{"formula": "Si0.5Ge0.5(100)-(2×1), with one H on each dimer atom, after adsorbing 4.9 HF per nm²", "case": "removal of one surface atom as GeH2(g), periodic surface cell, 1.23 nm² in area", "xc": "rev-vdW-DF2//r2SCAN+rVV10", "remark": "not checked against measurements; a rebuilt layer, which a real surface needn't reach; an upper bound; one random arrangement of the alloy", "E_removal (easiest site found, any ligands from the surface) [eV]": 2.65}
{"formula": "the gas-phase ligand exchange CoCp2 + AlCl3 → CoCpCl + AlCpCl2", "xc": "ωB97M-V//ωB97X-D3(BJ)", "remark": "not checked against measurements", "ΔH_r(T = 298 K) [kJ mol⁻¹]": 44.8, "reaction free energy ΔG at 100 °C and 1 bar [kJ mol⁻¹]": 28.9, "reaction free energy ΔG at 200 °C and 1 bar [kJ mol⁻¹]": 25.1, "reaction free energy ΔG at 300 °C and 1 bar [kJ mol⁻¹]": 21.4, "reaction free energy ΔG at 400 °C and 1 bar [kJ mol⁻¹]": 17.7}
{"formula": "rutile modification of TiO2", "case": "(101) film at +0.5% biaxial strain, space group P1, the ideal rutile cell's axes", "xc": "DFT-PBEsol", "remark": "the same calculation in r2SCAN+rVV10 missed its lab check; its symmetry isn't settled; r2SCAN+rVV10 missed a lab check of how strain shifts anatase's soft mode; undoped rutile TiO2 comes out much too soft", "frequency of the soft mode polarized along a [cm⁻¹]": 115, "frequency of the soft mode polarized along b [cm⁻¹]": 91, "soft-mode frequency (E ∥ c) [cm⁻¹]": 76, "fraction of the a-axis ionic permittivity due to the soft mode": 0.23, "soft-mode fraction of the ionic dielectric constant along b": 0.15, "fraction of the c-axis ionic permittivity due to the soft mode": 0.16}
{"formula": "bare cubic TaN(100), distorted", "case": "Cl atom (bonded to Ta of the surface) of reacted SiHCl3 (split into Cl2HSi (on Ta) and Cl (on Ta)), coverage 0.65 per nm²", "xc": "r2SCAN ΔSCF on r2SCAN+rVV10 geometries", "remark": "not checked against measurements; the thin slab distorts; the surface is metastable, as it has a lower form; the slab is probably too thin, so it may be 0.4 eV off; other products may be lower", "Cl 2p3/2 core-level shift (CLS) from Cl bound to Si in gas-phase SiHCl3 after conversion to the vacuum scale by adding the adsorbate-free surface's work function [eV]": -4.82, "ΔBE_initial(Cl 2p3/2) vs. Cl bonded to Si in SiHCl3(g), with Φ of the adsorbate-free surface added [eV]": -2.20, "final-state effect on the Cl 2p3/2 core-electron binding energy shift from Cl bonded to Si in gaseous SiHCl3, with energy scales aligned by adding the adsorbate-free surface's work function [eV]": -2.62}
{"formula": "gaseous OF", "case": "name: oxygen monofluoride", "xc": "ωB97M-V without VV10//ωB97X-D3(BJ)", "electric dipole moment [D]": 0.05}
{"formula": "2H-MoS2 (P63/mmc) with Br on 6.25% of the S sites (2.3×10²¹ cm⁻³)", "case": "bulk layered crystal, periodic array of neutral dopants, at the undoped r2SCAN+rVV10 lattice, no spin-orbit coupling", "xc": "HSE06 on r2SCAN+rVV10 geometries", "remark": "this method missed its lab check", "electron optical mass (pristine host, rigid-band model, same carrier concentration) [m₀]": 0.759, "unscreened plasma energy of the undoped host in the rigid-band approximation at the same electron concentration [eV]": 2.05}
{"formula": "amorphous ternary oxide containing indium and zinc in a mole ratio of 1 to 3", "case": "Zn atom (bonded to 4 O; 2.79 Å from the defect) at interstitial H (charge +1; as a hydroxyl; nearest metals Zn at 2.3 Å, Zn at 2.4 Å, Zn at 2.5 Å, Zn at 2.6 Å and Zn at 2.7 Å)", "xc": "DFT (r2SCAN)", "remark": "such values missed their lab check; a learned potential made the glass", "C_Q(⁶⁷Zn) [MHz]": 14.7, "η_Q": 0.31}
{"formula": "low quartz (O2Si)", "case": "carbon–tin defect pair (C(O)–Sn(Si)), charge +1, spin 1/2, about C1 symmetry, nucleus: Sn with 2 O at 1.97 to 2.30 Å, part of the defect, 3.03 Å from the atom with the most spin", "xc": "r2SCAN on HSE06 geometries", "remark": "this charge is never the stable one; the isotropic part lacks core polarization", "a_iso(¹¹⁹Sn) [MHz]": -44.6, "anisotropic part (A∥ − a)/2 of the ¹¹⁹Sn hyperfine interaction [MHz]": -43.4}
{"formula": "a-Al2O3 with an OH site density of 7.2 sites/nm²", "case": "reaction Mo(CO)6 → Mo(CO)5* + CO at a full inhibitor layer of butylphosphonic acid (bound by BuPO3H2 + OH* → PC4H10O3* + H2O; 5.4 per nm²), less one molecule per cell,, 1.11 nm² periodic slab, gas held at 10 Pa", "xc": "transition-state theory on r2SCAN+rVV10", "remark": "not checked against measurements; from a constrained structure, not a true saddle; one patch of a glass that a learned potential made; the reference layer relaxed to a lower form; the slab has a lower form; with estimated vibrations", "log10 of the forward prefactor in s⁻¹ at 250 °C, with the adsorbed state as the initial state": 12.3, "lg(k/s⁻¹) for the reaction starting from the adsorbed state, 250 °C": -34.1}
{"formula": "N DB with two Si back bonds near the Si3N4/Al0.25Ga0.75N interfaces on the polar faces", "case": "2.4 Å into the amorphous Si3N4 from interface 2, the N face, (000-1), of Al0.25Ga0.75N against Si3N4, total charge 0, reaction: N• + H2 → N-H + H", "xc": "r2SCAN+rVV10", "remark": "one path at one site in one model; an end point may not be fully relaxed; not checked against measurements", "forward barrier height [eV]": 0.92}
{"formula": "reaction cyclo[CCHCHCHCHCHCHCH]* → CHCHCHCHCCHCHCH* on Al-terminated θ-CuAl2(001)", "xc": "r2SCAN+rVV10//rev-vdW-DF2", "remark": "not checked against measurements", "reaction energy for separately adsorbed reactants and products [eV]": -0.56}
{"formula": "gas-phase dissociative ionization e⁻ + Et2S → CH3CH2SCH2 + CH3⁺ + 2 e⁻", "case": "parent molecule: diethyl sulfide", "xc": "CCSD(T)//ωB97X-D3(BJ)", "remark": "not checked against measurements", "minimum energy thermochemically required for the reaction at 0 K [eV]": 13.25}